When a Si dangling bond (backed by two O and one Si) with added CH3 near the interface of SiO2 on Si(110) (1.4 angstroms inside the SiO$_2$ (amorphous) from interface 1) is calculated with r2SCAN meta-GGA (remark: one site in one model; the site was built around H, so may be tight; a lower structure may be missing; not checked against measurements), the binding energy with respect to a gas-phase CH$_3$ radical, positive when bound, with charge q = 0 before and after is 3.20 eV, the CH$_3$ binding energy (positive = bound), free-radical reference, Fermi level at the top of the Si valence band is 2.91 eV, the E$_b$ relative to an isolated CH$_3$ radical (positive if bound), E$_F$ at midgap of Si is 3.20 eV and the CH$_3$ binding energy vs. the free radical, positive when bound, E$_F$ at the Si CBM is 3.20 eV.